Computed values

GGA-PBEsol run on BaGe₇P₁₂ [R3̄, rhombohedral] finished: volume = 21.2 Å³ per atom
rVV10 run on C₁₄H₁₂N₂S₄ [P1̄, triclinic] finished: formation energy = -0.05 eV per atom
rVV10 run on C₈H₈BrNTe₂ [P2₁, monoclinic] finished: volume = 13.0 Å³ per atom
MACE-MPA-0 (machine-learned potential) run on iron aluminum nitride (Fe₃AlN₄) [R3m, rhombohedral], biaxially strained by +1.2% in the (0001) plane finished: energy relative to the unstrained cell = 2.707 meV/atom, mean in-plane stress, positive in tension = 3.483 GPa